Relaxed structures from a DFT study of Cr on Si's site at the Si core of the basal 30° Shockley partial in SiC (P63mc)

They can include metastable forms and reference structures, such as a clean host or a free molecule. Learned potentials proposed many of the starting structures, and made any amorphous part.

The defect in the perfect supercell (C448CrSi447, charge -1, net moment 3 μB), relaxed in r2SCAN:
896
Lattice="18.6574 -20.1532 -1.5388 18.6574 20.1532 1.5388 0 0 12.3107" pbc="T T T"
Si 17.768 -17.636 -0.005
C 17.763 -15.731 0.008
Si 15.991 -15.117 0.001
Si 21.323 -15.119 -0.002
C 15.99 -13.225 0
C 21.324 -13.226 0.002
Si 14.215 -12.597 0
Si 19.546 -12.6 -0.001
Si 24.876 -12.598 0
C 14.215 -10.701 0
C 19.546 -10.702 0
C 24.877 -10.702 0
Si 10.662 -10.079 0
Si 15.993 -10.08 0
Si 21.323 -10.08 0
Si 26.653 -10.079 0
C 10.662 -8.19 0
C 15.992 -8.19 0
C 21.323 -8.19 0
C 26.653 -8.19 0
Si 7.109 -7.558 0
Si 12.439 -7.559 0
Si 17.769 -7.56 0
Si 23.099 -7.559 0
Si 28.43 -7.558 0
C 7.111 -5.665 0
C 12.44 -5.664 0
C 17.77 -5.664 0
C 23.099 -5.664 0
C 28.429 -5.664 -0.001
Si 5.333 -5.039 0
Si 10.663 -5.04 0
Si 15.993 -5.041 0
Si 21.323 -5.041 0
Si 26.653 -5.04 -0.001
Si 31.984 -5.036 -0.001
C 5.338 -3.154 0.001
C 10.665 -3.152 0
C 15.994 -3.151 0
C 21.322 -3.151 0
C 26.651 -3.151 -0.001
C 31.981 -3.149 -0.002
Si 3.557 -2.52 0.001
Si 8.887 -2.52 0.001
Si 14.217 -2.52 0
Si 19.546 -2.521 0
Si 24.875 -2.52 -0.001
Si 30.206 -2.518 -0.001
C 35.374 -0.665 -0.012
C 3.568 -0.63 0.004
C 8.891 -0.625 0.001
C 14.218 -0.625 0
C 19.545 -0.625 0
C 24.873 -0.625 -0.001
C 30.196 -0.625 -0.001
Si 5.334 -0.004 0.002
Si 10.664 -0.002 0.001
Si 15.993 -0.002 0
Si 21.322 -0.001 0
Si 26.65 -0.002 -0.001
C 18.656 -18.264 1.542
Si 20.434 -17.639 1.537
C 15.099 -15.739 1.54
C 20.434 -15.739 1.539
Si 18.656 -15.118 1.54
C 13.325 -13.227 1.539
C 18.658 -13.225 1.54
C 23.989 -13.227 1.54
Si 16.881 -12.598 1.539
Si 22.211 -12.598 1.539
C 11.55 -10.702 1.539
C 16.881 -10.701 1.539
C 22.212 -10.702 1.539
Si 13.327 -10.079 1.539
Si 18.658 -10.08 1.539
Si 23.988 -10.079 1.539
C 7.997 -8.19 1.539
C 13.327 -8.189 1.539
C 18.658 -8.19 1.539
C 23.988 -8.19 1.539
C 29.318 -8.19 1.538
Si 9.774 -7.558 1.539
Si 15.104 -7.559 1.539
Si 20.434 -7.56 1.539
Si 25.765 -7.559 1.538
C 9.776 -5.664 1.539
C 15.105 -5.664 1.539
C 20.434 -5.664 1.538
C 25.764 -5.664 1.538
C 31.094 -5.663 1.538
Si 7.998 -5.039 1.539
Si 13.328 -5.04 1.539
Si 18.658 -5.041 1.539
Si 23.988 -5.04 1.538
Si 29.318 -5.039 1.538
C 8.002 -3.152 1.54
C 13.329 -3.151 1.539
C 18.658 -3.151 1.539
C 23.986 -3.151 1.538
C 29.315 -3.151 1.538
Si 6.223 -2.519 1.54
Si 11.552 -2.52 1.539
Si 16.881 -2.52 1.539
Si 22.21 -2.52 1.538
Si 27.54 -2.52 1.538
Si 32.869 -2.515 1.54
C 6.23 -0.625 1.541
C 11.554 -0.625 1.539
C 16.881 -0.625 1.539
C 22.209 -0.625 1.538
C 27.535 -0.625 1.538
Si 2.676 -0.004 1.549
Si 8.001 -0.002 1.54
Si 13.329 -0.002 1.539
Si 18.657 -0.001 1.539
Si 23.986 -0.001 1.538
Si 29.314 -0.002 1.538
Si 34.627 -0.004 1.531
C 2.674 1.888 1.545
C 8.001 1.888 1.54
C 13.329 1.887 1.539
C 18.658 1.887 1.539
C 23.986 1.887 1.538
C 29.314 1.888 1.538
C 34.639 1.889 1.542
Si 4.442 2.516 1.542
Si 9.775 2.518 1.54
Si 15.105 2.519 1.539
Si 20.434 2.519 1.538
Si 25.764 2.518 1.538
Si 31.094 2.517 1.538
C 4.447 4.414 1.541
C 9.776 4.413 1.539
C 15.105 4.413 1.539
C 20.434 4.413 1.538
C 25.763 4.413 1.538
C 31.093 4.413 1.538
Si 7.997 5.036 1.539
Si 13.328 5.037 1.539
Si 18.658 5.038 1.539
Si 23.988 5.037 1.538
Si 29.319 5.036 1.538
C 7.997 6.926 1.539
C 13.327 6.926 1.539
C 18.657 6.926 1.539
C 23.987 6.926 1.538
C 29.317 6.926 1.539
Si 11.55 7.557 1.539
Si 16.881 7.558 1.539
Si 22.211 7.558 1.538
Si 27.542 7.556 1.539
C 11.55 9.451 1.539
C 16.881 9.452 1.538
C 22.211 9.451 1.539
C 27.542 9.451 1.539
Si 13.327 10.076 1.538
Si 18.657 10.078 1.539
Si 23.988 10.075 1.539
C 13.326 11.963 1.538
C 18.657 11.964 1.539
C 23.99 11.962 1.539
Si 15.103 12.597 1.538
Si 20.433 12.6 1.539
C 15.101 14.488 1.538
C 20.433 14.493 1.539
Si 18.655 15.133 1.54
C 18.653 17.028 1.541
Si 16.851 17.645 1.534
C 0.976 -0.659 1.642
C 32.842 -0.624 1.552
Cr 18.637 20.094 1.551
Si 17.77 -17.637 3.077
C 17.767 -15.739 3.08
Si 15.991 -15.119 3.078
Si 21.321 -15.12 3.077
C 15.991 -13.227 3.078
C 21.323 -13.228 3.078
Si 14.216 -12.598 3.077
Si 19.546 -12.598 3.078
Si 24.876 -12.598 3.078
C 14.215 -10.702 3.078
C 19.546 -10.701 3.078
C 24.877 -10.702 3.078
Si 10.662 -10.078 3.078
Si 15.993 -10.079 3.078
Si 21.323 -10.08 3.078
Si 26.653 -10.079 3.078
C 10.662 -8.19 3.078
C 15.993 -8.19 3.078
C 21.323 -8.19 3.078
C 26.653 -8.19 3.077
Si 7.108 -7.558 3.078
Si 12.439 -7.559 3.078
Si 17.77 -7.559 3.078
Si 23.099 -7.559 3.077
Si 28.43 -7.558 3.077
C 7.111 -5.665 3.078
C 12.44 -5.664 3.078
C 17.77 -5.664 3.078
C 23.099 -5.664 3.077
C 28.428 -5.664 3.077
Si 5.333 -5.038 3.078
Si 10.663 -5.04 3.078
Si 15.993 -5.041 3.078
Si 21.323 -5.041 3.077
Si 26.653 -5.04 3.077
Si 31.983 -5.038 3.077
C 5.339 -3.153 3.08
C 10.666 -3.152 3.078
C 15.994 -3.151 3.078
C 21.322 -3.151 3.077
C 26.65 -3.151 3.077
C 31.978 -3.152 3.078
Si 3.561 -2.513 3.078
Si 8.888 -2.52 3.079
Si 14.217 -2.52 3.078
Si 19.546 -2.52 3.077
Si 24.875 -2.52 3.077
Si 30.204 -2.519 3.078
C 3.59 -0.622 3.092
C 8.892 -0.625 3.079
C 14.218 -0.625 3.078
C 19.545 -0.625 3.077
C 24.872 -0.625 3.077
C 30.193 -0.625 3.081
C 35.536 -0.624 3.073
Si 0.012 -0.004 3.081
Si 5.346 -0.001 3.086
Si 10.665 -0.002 3.079
Si 15.993 -0.002 3.078
Si 21.322 -0.001 3.077
Si 26.65 -0.002 3.077
Si 31.971 -0.001 3.082
C 5.339 1.889 3.081
C 10.665 1.887 3.079
C 15.994 1.887 3.078
C 21.322 1.887 3.077
C 26.65 1.888 3.077
C 31.976 1.889 3.08
Si 7.11 2.518 3.079
Si 12.44 2.518 3.078
Si 17.77 2.519 3.078
Si 23.099 2.519 3.077
Si 28.428 2.518 3.077
Si 33.759 2.517 3.076
C 7.111 4.414 3.079
C 12.44 4.413 3.078
C 17.77 4.413 3.077
C 23.099 4.413 3.077
C 28.428 4.414 3.077
Si 5.331 5.035 3.078
Si 10.662 5.037 3.078
Si 15.993 5.038 3.078
Si 21.323 5.038 3.077
Si 26.653 5.037 3.077
Si 31.983 5.035 3.078
C 10.662 6.926 3.078
C 15.992 6.926 3.078
C 21.322 6.926 3.077
C 26.652 6.926 3.077
Si 8.884 7.556 3.078
Si 14.216 7.558 3.078
Si 19.546 7.558 3.077
Si 24.876 7.557 3.077
Si 30.207 7.556 3.078
C 8.885 9.451 3.078
C 14.215 9.451 3.077
C 19.546 9.452 3.077
C 24.877 9.451 3.078
Si 10.661 10.075 3.077
Si 15.992 10.077 3.077
Si 21.323 10.078 3.077
Si 26.654 10.075 3.078
C 15.992 11.964 3.077
C 21.323 11.964 3.077
Si 12.438 12.596 3.077
Si 17.769 12.6 3.076
Si 23.101 12.595 3.078
C 17.768 14.492 3.077
C 23.105 14.486 3.078
Si 15.99 15.116 3.079
Si 21.327 15.114 3.078
C 15.984 16.994 3.082
C 21.336 16.992 3.079
Si 19.564 17.643 3.094
C 18.655 -18.264 4.619
Si 20.433 -17.639 4.619
C 15.101 -15.74 4.616
C 20.434 -15.741 4.618
Si 18.656 -15.12 4.618
C 13.326 -13.227 4.616
C 18.658 -13.228 4.617
C 23.989 -13.228 4.617
Si 16.881 -12.599 4.617
Si 22.211 -12.599 4.617
C 11.55 -10.702 4.616
C 16.881 -10.702 4.617
C 22.212 -10.702 4.617
Si 13.327 -10.079 4.617
Si 18.658 -10.08 4.617
Si 23.988 -10.08 4.617
C 7.997 -8.19 4.617
C 13.328 -8.19 4.617
C 18.658 -8.189 4.617
C 23.988 -8.19 4.616
C 29.318 -8.19 4.616
Si 9.774 -7.558 4.617
Si 15.104 -7.559 4.617
Si 20.434 -7.559 4.616
Si 25.764 -7.559 4.616
C 9.776 -5.664 4.617
C 15.105 -5.664 4.617
C 20.434 -5.664 4.616
C 25.763 -5.664 4.616
C 31.093 -5.665 4.616
Si 7.998 -5.039 4.617
Si 13.328 -5.04 4.617
Si 18.658 -5.041 4.616
Si 23.987 -5.04 4.616
Si 29.317 -5.04 4.616
C 8.002 -3.152 4.618
C 13.33 -3.151 4.617
C 18.658 -3.151 4.616
C 23.986 -3.152 4.616
C 29.314 -3.152 4.616
Si 6.224 -2.519 4.618
Si 11.553 -2.52 4.617
Si 16.881 -2.52 4.617
Si 22.21 -2.52 4.616
Si 27.539 -2.52 4.616
Si 32.871 -2.519 4.614
C 0.89 -0.624 4.631
C 6.236 -0.625 4.624
C 11.555 -0.625 4.617
C 16.881 -0.625 4.617
C 22.209 -0.625 4.616
C 27.534 -0.625 4.617
C 32.867 -0.625 4.616
Si 2.671 -0.005 4.615
Si 8.005 -0.002 4.62
Si 13.329 -0.002 4.617
Si 18.657 -0.001 4.616
Si 23.985 -0.001 4.615
Si 29.311 -0.001 4.617
Si 34.651 -0.002 4.611
C 2.667 1.887 4.619
C 8.002 1.888 4.619
C 13.33 1.887 4.617
C 18.658 1.887 4.616
C 23.985 1.887 4.616
C 29.313 1.888 4.617
C 34.646 1.888 4.616
Si 4.442 2.515 4.617
Si 9.776 2.518 4.618
Si 15.105 2.519 4.617
Si 20.434 2.519 4.616
Si 25.763 2.519 4.616
Si 31.093 2.519 4.616
C 4.444 4.413 4.617
C 9.776 4.413 4.617
C 15.105 4.413 4.617
C 20.434 4.413 4.616
C 25.763 4.414 4.616
C 31.092 4.414 4.617
Si 7.997 5.036 4.617
Si 13.328 5.037 4.617
Si 18.658 5.038 4.616
Si 23.987 5.037 4.616
Si 29.318 5.037 4.616
C 7.997 6.926 4.617
C 13.328 6.926 4.616
C 18.657 6.926 4.616
C 23.987 6.926 4.616
C 29.317 6.926 4.616
Si 11.55 7.557 4.617
Si 16.881 7.558 4.616
Si 22.211 7.558 4.616
Si 27.542 7.557 4.616
C 11.55 9.451 4.616
C 16.881 9.451 4.616
C 22.211 9.452 4.616
C 27.542 9.451 4.617
Si 13.327 10.076 4.616
Si 18.657 10.078 4.616
Si 23.988 10.076 4.617
C 13.326 11.963 4.616
C 18.657 11.964 4.616
C 23.989 11.963 4.617
Si 15.103 12.596 4.616
Si 20.435 12.598 4.617
C 15.101 14.487 4.617
C 20.435 14.489 4.617
Si 18.657 15.116 4.617
C 18.657 16.996 4.621
Si 16.881 17.636 4.612
Si 17.769 -17.638 6.16
C 17.767 -15.74 6.155
Si 15.991 -15.119 6.156
Si 21.321 -15.121 6.158
C 15.992 -13.227 6.155
C 21.323 -13.228 6.156
Si 14.216 -12.598 6.155
Si 19.546 -12.599 6.156
Si 24.876 -12.598 6.156
C 14.215 -10.702 6.155
C 19.546 -10.701 6.155
C 24.877 -10.702 6.155
Si 10.662 -10.078 6.155
Si 15.993 -10.08 6.155
Si 21.323 -10.08 6.155
Si 26.653 -10.079 6.155
C 10.662 -8.19 6.155
C 15.993 -8.19 6.155
C 21.323 -8.19 6.155
C 26.653 -8.19 6.155
Si 7.108 -7.557 6.155
Si 12.439 -7.559 6.155
Si 17.77 -7.559 6.155
Si 23.099 -7.559 6.155
Si 28.43 -7.559 6.155
C 7.11 -5.663 6.156
C 12.441 -5.664 6.156
C 17.77 -5.664 6.155
C 23.099 -5.664 6.155
C 28.428 -5.665 6.154
Si 5.331 -5.037 6.156
Si 10.663 -5.04 6.156
Si 15.993 -5.041 6.155
Si 21.323 -5.041 6.155
Si 26.652 -5.04 6.154
Si 31.983 -5.039 6.154
C 5.334 -3.15 6.156
C 10.666 -3.152 6.156
C 15.994 -3.151 6.155
C 21.322 -3.151 6.155
C 26.649 -3.152 6.154
C 31.98 -3.152 6.153
Si 3.554 -2.516 6.156
Si 8.889 -2.52 6.156
Si 14.217 -2.52 6.156
Si 19.546 -2.52 6.155
Si 24.874 -2.52 6.154
Si 30.205 -2.52 6.154
C 3.56 -0.624 6.159
C 8.896 -0.625 6.157
C 14.218 -0.625 6.156
C 19.545 -0.625 6.155
C 24.871 -0.625 6.154
C 30.201 -0.625 6.153
C 35.535 -0.624 6.153
Si 0.001 -0.001 6.157
Si 5.335 -0.003 6.158
Si 10.667 -0.002 6.157
Si 15.993 -0.001 6.155
Si 21.322 -0.001 6.155
Si 26.647 -0.001 6.154
Si 31.982 -0.002 6.153
C 5.334 1.887 6.157
C 10.666 1.887 6.156
C 15.994 1.887 6.155
C 21.322 1.887 6.155
C 26.649 1.888 6.154
C 31.98 1.888 6.154
Si 7.109 2.517 6.157
Si 12.441 2.519 6.156
Si 17.77 2.519 6.155
Si 23.099 2.519 6.155
Si 28.427 2.519 6.154
Si 33.761 2.516 6.155
C 7.11 4.413 6.156
C 12.441 4.413 6.156
C 17.77 4.413 6.155
C 23.099 4.413 6.155
C 28.427 4.414 6.155
Si 5.33 5.034 6.156
Si 10.663 5.037 6.156
Si 15.993 5.038 6.155
Si 21.323 5.038 6.155
Si 26.652 5.037 6.155
Si 31.983 5.036 6.155
C 10.662 6.926 6.156
C 15.992 6.926 6.155
C 21.322 6.926 6.155
C 26.652 6.926 6.155
Si 8.885 7.556 6.156
Si 14.215 7.557 6.155
Si 19.546 7.558 6.155
Si 24.876 7.557 6.155
Si 30.207 7.556 6.155
C 8.885 9.451 6.155
C 14.215 9.451 6.155
C 19.546 9.451 6.155
C 24.877 9.451 6.155
Si 10.661 10.075 6.155
Si 15.992 10.076 6.155
Si 21.323 10.077 6.155
Si 26.653 10.075 6.155
C 15.992 11.962 6.155
C 21.323 11.964 6.155
Si 12.438 12.595 6.155
Si 17.769 12.597 6.155
Si 23.1 12.597 6.155
C 17.767 14.487 6.156
C 23.101 14.49 6.156
Si 15.991 15.116 6.154
Si 21.323 15.118 6.155
C 15.99 17.002 6.154
C 21.325 17.004 6.155
Si 19.545 17.638 6.156
C 18.654 -18.266 7.697
Si 20.431 -17.641 7.702
C 15.099 -15.739 7.692
C 20.433 -15.741 7.697
Si 18.655 -15.119 7.696
C 13.325 -13.227 7.694
C 18.658 -13.226 7.693
C 23.989 -13.228 7.694
Si 16.881 -12.599 7.695
Si 22.211 -12.599 7.695
C 11.55 -10.702 7.694
C 16.881 -10.702 7.694
C 22.212 -10.702 7.694
Si 13.327 -10.079 7.694
Si 18.658 -10.08 7.694
Si 23.988 -10.079 7.694
C 7.997 -8.19 7.694
C 13.327 -8.189 7.694
C 18.658 -8.19 7.694
C 23.988 -8.19 7.694
C 29.318 -8.19 7.694
Si 9.774 -7.558 7.694
Si 15.104 -7.559 7.694
Si 20.434 -7.56 7.694
Si 25.764 -7.559 7.694
C 9.775 -5.664 7.694
C 15.105 -5.664 7.694
C 20.434 -5.664 7.694
C 25.763 -5.664 7.694
C 31.093 -5.665 7.692
Si 7.998 -5.039 7.695
Si 13.328 -5.04 7.694
Si 18.658 -5.041 7.694
Si 23.987 -5.04 7.694
Si 29.317 -5.04 7.693
C 8.001 -3.151 7.694
C 13.33 -3.152 7.694
C 18.658 -3.151 7.694
C 23.986 -3.151 7.694
C 29.313 -3.152 7.691
Si 6.223 -2.519 7.695
Si 11.553 -2.52 7.695
Si 16.881 -2.52 7.694
Si 22.21 -2.52 7.694
Si 27.539 -2.52 7.692
Si 32.87 -2.519 7.692
C 0.887 -0.623 7.685
C 6.232 -0.625 7.693
C 11.556 -0.625 7.695
C 16.881 -0.625 7.694
C 22.209 -0.625 7.694
C 27.533 -0.625 7.691
C 32.865 -0.625 7.69
Si 2.667 -0.004 7.7
Si 8.003 -0.002 7.694
Si 13.33 -0.002 7.695
Si 18.658 -0.001 7.694
Si 23.985 -0.001 7.694
Si 29.31 -0.001 7.69
Si 34.648 -0.004 7.695
C 2.666 1.887 7.697
C 8.001 1.888 7.695
C 13.33 1.887 7.695
C 18.658 1.887 7.694
C 23.985 1.887 7.694
C 29.313 1.888 7.691
C 34.645 1.887 7.694
Si 4.441 2.515 7.697
Si 9.775 2.518 7.695
Si 15.105 2.519 7.694
Si 20.434 2.519 7.694
Si 25.763 2.519 7.693
Si 31.092 2.519 7.692
C 4.443 4.412 7.695
C 9.775 4.413 7.694
C 15.105 4.413 7.694
C 20.434 4.413 7.694
C 25.763 4.413 7.694
C 31.092 4.415 7.693
Si 7.997 5.036 7.695
Si 13.328 5.037 7.694
Si 18.658 5.038 7.694
Si 23.988 5.037 7.694
Si 29.318 5.037 7.693
C 7.997 6.925 7.694
C 13.328 6.925 7.694
C 18.658 6.926 7.694
C 23.987 6.926 7.694
C 29.317 6.926 7.694
Si 11.55 7.557 7.694
Si 16.881 7.558 7.694
Si 22.211 7.558 7.694
Si 27.542 7.557 7.694
C 11.55 9.451 7.694
C 16.881 9.451 7.694
C 22.211 9.452 7.694
C 27.542 9.451 7.694
Si 13.327 10.076 7.694
Si 18.658 10.077 7.694
Si 23.988 10.076 7.694
C 13.326 11.963 7.693
C 18.658 11.963 7.694
C 23.989 11.964 7.694
Si 15.103 12.596 7.693
Si 20.434 12.598 7.694
C 15.101 14.488 7.693
C 20.435 14.491 7.694
Si 18.656 15.116 7.694
C 18.657 17.001 7.694
Si 16.88 17.635 7.693
Si 17.765 -17.644 9.246
C 17.763 -15.734 9.227
Si 15.992 -15.118 9.232
Si 21.323 -15.12 9.237
C 15.99 -13.226 9.233
C 21.324 -13.226 9.232
Si 14.215 -12.598 9.233
Si 19.546 -12.6 9.234
Si 24.876 -12.598 9.233
C 14.215 -10.701 9.233
C 19.546 -10.702 9.233
C 24.877 -10.702 9.233
Si 10.662 -10.078 9.233
Si 15.993 -10.08 9.233
Si 21.323 -10.08 9.233
Si 26.653 -10.079 9.233
C 10.662 -8.19 9.233
C 15.992 -8.19 9.233
C 21.323 -8.19 9.233
C 26.653 -8.19 9.233
Si 7.108 -7.558 9.233
Si 12.439 -7.559 9.233
Si 17.77 -7.56 9.233
Si 23.099 -7.559 9.233
Si 28.43 -7.558 9.232
C 7.11 -5.664 9.233
C 12.44 -5.664 9.233
C 17.77 -5.664 9.233
C 23.099 -5.664 9.233
C 28.428 -5.664 9.232
Si 5.332 -5.038 9.234
Si 10.663 -5.04 9.233
Si 15.993 -5.041 9.233
Si 21.323 -5.041 9.233
Si 26.653 -5.04 9.232
Si 31.983 -5.039 9.231
C 5.337 -3.152 9.233
C 10.665 -3.151 9.233
C 15.994 -3.151 9.233
C 21.322 -3.151 9.233
C 26.65 -3.151 9.232
C 31.977 -3.153 9.228
Si 3.558 -2.514 9.235
Si 8.887 -2.52 9.234
Si 14.217 -2.52 9.233
Si 19.546 -2.521 9.233
Si 24.875 -2.52 9.232
Si 30.203 -2.519 9.229
C 3.579 -0.623 9.228
C 8.891 -0.625 9.234
C 14.218 -0.625 9.234
C 19.545 -0.625 9.233
C 24.872 -0.625 9.232
C 30.19 -0.625 9.224
C 35.529 -0.628 9.231
Si 5.34 -0.002 9.231
Si 10.665 -0.002 9.234
Si 15.993 -0.002 9.233
Si 21.322 -0.001 9.233
Si 26.65 -0.002 9.232
Si 31.967 -0.001 9.223
C 5.336 1.888 9.234
C 10.665 1.887 9.234
C 15.994 1.887 9.233
C 21.322 1.887 9.233
C 26.65 1.887 9.232
C 31.975 1.889 9.228
Si 7.109 2.518 9.234
Si 12.44 2.518 9.233
Si 17.77 2.519 9.233
Si 23.099 2.519 9.233
Si 28.428 2.518 9.232
Si 33.758 2.516 9.234
C 7.111 4.413 9.233
C 12.44 4.413 9.233
C 17.77 4.413 9.233
C 23.099 4.413 9.233
C 28.428 4.414 9.232
Si 5.33 5.034 9.234
Si 10.662 5.037 9.233
Si 15.993 5.037 9.233
Si 21.323 5.038 9.233
Si 26.653 5.037 9.232
Si 31.983 5.035 9.232
C 10.662 6.925 9.233
C 15.992 6.926 9.233
C 21.322 6.926 9.233
C 26.652 6.926 9.233
Si 8.884 7.556 9.233
Si 14.215 7.557 9.233
Si 19.546 7.558 9.233
Si 24.876 7.557 9.233
Si 30.207 7.556 9.233
C 8.885 9.451 9.233
C 14.215 9.451 9.233
C 19.546 9.452 9.233
C 24.877 9.451 9.233
Si 10.661 10.075 9.233
Si 15.992 10.076 9.232
Si 21.323 10.077 9.233
Si 26.653 10.075 9.233
C 15.991 11.962 9.232
C 21.323 11.964 9.233
Si 12.438 12.595 9.232
Si 17.768 12.596 9.232
Si 23.1 12.597 9.233
C 17.767 14.486 9.232
C 23.101 14.49 9.233
Si 15.991 15.115 9.231
Si 21.322 15.118 9.234
C 15.989 17.001 9.23
C 21.324 17.004 9.234
Si 19.544 17.638 9.234
C 0.953 -0.661 10.685
C 32.836 -0.622 10.749
C 18.652 -18.197 10.778
Si 20.423 -17.651 10.778
C 15.102 -15.739 10.772
C 20.444 -15.736 10.773
Si 18.659 -15.129 10.772
C 13.325 -13.227 10.772
C 18.658 -13.23 10.772
C 23.989 -13.228 10.772
Si 16.882 -12.6 10.772
Si 22.21 -12.599 10.772
C 11.549 -10.702 10.772
C 16.881 -10.702 10.772
C 22.212 -10.702 10.772
Si 13.327 -10.079 10.772
Si 18.658 -10.08 10.772
Si 23.988 -10.079 10.772
C 7.997 -8.19 10.772
C 13.327 -8.189 10.772
C 18.658 -8.19 10.772
C 23.988 -8.19 10.772
C 29.318 -8.19 10.771
Si 9.774 -7.558 10.772
Si 15.104 -7.559 10.772
Si 20.434 -7.56 10.772
Si 25.765 -7.559 10.771
C 9.776 -5.664 10.772
C 15.105 -5.664 10.772
C 20.434 -5.664 10.772
C 25.764 -5.664 10.771
C 31.094 -5.664 10.771
Si 7.998 -5.039 10.772
Si 13.328 -5.04 10.772
Si 18.658 -5.041 10.772
Si 23.988 -5.04 10.771
Si 29.318 -5.039 10.771
C 8.001 -3.152 10.772
C 13.329 -3.151 10.772
C 18.658 -3.151 10.772
C 23.986 -3.151 10.771
C 29.315 -3.151 10.77
Si 6.222 -2.519 10.773
Si 11.552 -2.52 10.772
Si 16.881 -2.521 10.772
Si 22.21 -2.52 10.771
Si 27.54 -2.52 10.771
Si 32.868 -2.513 10.766
C 6.229 -0.625 10.772
C 11.554 -0.625 10.773
C 16.882 -0.625 10.772
C 22.209 -0.625 10.771
C 27.535 -0.625 10.77
Si 2.668 -0.007 10.775
Si 8 -0.002 10.773
Si 13.329 -0.002 10.772
Si 18.658 -0.001 10.772
Si 23.986 -0.001 10.771
Si 29.314 -0.002 10.769
Si 34.626 -0.005 10.772
C 2.669 1.887 10.774
C 8 1.887 10.773
C 13.329 1.887 10.772
C 18.658 1.887 10.772
C 23.986 1.887 10.771
C 29.314 1.887 10.77
C 34.636 1.889 10.768
Si 4.439 2.515 10.774
Si 9.774 2.518 10.773
Si 15.105 2.519 10.772
Si 20.434 2.519 10.772
Si 25.764 2.518 10.771
Si 31.095 2.517 10.771
C 4.446 4.413 10.772
C 9.775 4.413 10.772
C 15.105 4.413 10.772
C 20.434 4.413 10.771
C 25.763 4.413 10.771
C 31.093 4.413 10.771
Si 7.997 5.036 10.773
Si 13.328 5.037 10.772
Si 18.658 5.038 10.772
Si 23.988 5.037 10.771
Si 29.319 5.036 10.771
C 7.997 6.925 10.772
C 13.327 6.926 10.772
C 18.657 6.926 10.772
C 23.987 6.926 10.771
C 29.317 6.926 10.771
Si 11.55 7.557 10.772
Si 16.881 7.558 10.772
Si 22.211 7.558 10.772
Si 27.542 7.556 10.771
C 11.55 9.451 10.772
C 16.881 9.451 10.772
C 22.211 9.452 10.772
C 27.542 9.451 10.772
Si 13.326 10.076 10.771
Si 18.657 10.078 10.772
Si 23.988 10.076 10.771
C 13.326 11.963 10.771
C 18.657 11.964 10.772
C 23.989 11.963 10.771
Si 15.103 12.595 10.77
Si 20.434 12.598 10.772
C 15.1 14.486 10.768
C 20.435 14.489 10.772
Si 18.656 15.115 10.77
C 18.654 16.994 10.767
Si 16.879 17.634 10.772
Si 18.659 20.146 10.778
Si 31.978 -0.004 12.306
C 5.335 1.887 12.313
C 10.665 1.887 12.311
C 15.993 1.887 12.311
C 21.322 1.887 12.31
C 26.65 1.887 12.31
C 31.978 1.887 12.31
Si 7.108 2.517 12.312
Si 12.44 2.518 12.311
Si 17.769 2.519 12.311
Si 23.099 2.519 12.31
Si 28.429 2.517 12.31
Si 33.761 2.515 12.31
C 7.111 4.413 12.311
C 12.44 4.413 12.311
C 17.77 4.413 12.31
C 23.099 4.413 12.31
C 28.428 4.413 12.31
Si 5.331 5.035 12.311
Si 10.662 5.037 12.311
Si 15.993 5.038 12.311
Si 21.323 5.038 12.31
Si 26.653 5.037 12.31
Si 31.985 5.035 12.31
C 10.662 6.925 12.311
C 15.992 6.926 12.311
C 21.322 6.926 12.31
C 26.653 6.926 12.31
Si 8.884 7.556 12.311
Si 14.216 7.558 12.311
Si 19.546 7.558 12.31
Si 24.877 7.557 12.31
Si 30.207 7.556 12.31
C 8.885 9.451 12.311
C 14.215 9.451 12.31
C 19.546 9.452 12.311
C 24.877 9.451 12.31
Si 10.661 10.075 12.31
Si 15.992 10.077 12.31
Si 21.323 10.078 12.311
Si 26.654 10.075 12.31
C 15.992 11.964 12.31
C 21.323 11.964 12.311
Si 12.438 12.596 12.31
Si 17.769 12.6 12.312
Si 23.101 12.595 12.311
C 17.768 14.493 12.312
C 23.104 14.486 12.311
Si 15.989 15.114 12.307
Si 21.326 15.114 12.311
C 15.983 16.992 12.3
C 21.333 16.992 12.311
Si 19.558 17.639 12.297
